First-principles data

[LDA] rhombohedral PdAu2 in R-3m, No. 166: electronic DOS in a window of about ±0.2 eV centered on the Fermi energy = 0.437 states/eV per atom
[HSE06] (1 0 0) tetragonal CaPd2GeSi surface in I4mm, No. 107, 4.2 Å film (remark: doubtful): electronic DOS in a window of about ±0.2 eV centered on the Fermi energy = 0.487 states/eV per atom
[PBEsol] Ho2CF2, slab cut parallel to the (11-20) plane, about 7 Å thick: maximum atom-resolved spin moment = 3.773 Bohr magnetons
[r2SCAN] rhombohedral RbAgF2 in R-3m, No. 166: calculated direct band gap = 3.921 eV
[r2SCAN] (0001) rhombohedral Au3Al2 surface in R-3m, No. 166, 10.3 Å film: work function Φ = 4.35 eV
[r2SCAN] half-Heusler MgNiSb: cell length a = 6.033 angstrom; vs experiment: a = 6.04 Å
[evGW@r²SCAN] trigonal Mg3Nb6O11 in P-3m1, No. 164, Nb-site Ta (Ta(Nb)), 1 in 12: calculated largest spacing between adjacent energy levels near the Fermi level = 1.346 eV, calculated energy gap between occupied and unoccupied states = 1.346 eV
[r2SCAN] stannite Cu2HgSiTe4 in I-42m, Mn substituting for Si, 1 in 4 (remark: doubtful: the moment doesn't fit the electron count, so bands are partly filled on this k-mesh): calculated energy gap between occupied and unoccupied states = 0.000 eV
[r²SCAN+D3(BJ)-ATM] orthorhombic ordered K0.5Na0.5C in Pnma, No. 62: electron effective mass m* = 1.32 m0
[PBEsol] rhombohedral Li4ZnN2 in R-3m, No. 166, neutral missing N atom (v(N)), 28-atom cell, from the pure elements: formation enthalpy = 2.12 eV
[PBEsol] cubic Ni3In in Pm-3m, No. 221, Ni-site Mn (Mn(Ni)), 4.17% Mn: electronic DOS in a window of about ±0.4 eV centered on the Fermi energy = 1.078 states/eV per atom, spin polarization P close to the Fermi level = -21.47 %, total magnetization of the cell = 8.498 Bohr magnetons, maximum atom-resolved spin moment = 3.377 Bohr magnetons
[HSE06] triclinic Cs2Rb2Ag3AuS2Se2 in P1, No. 1 (remark: doubtful: the cells may differ in a second way, such as a distortion that only some of them made, so their differences needn't come from the stated change): crystallographic density D_x = 4.169 g/cm³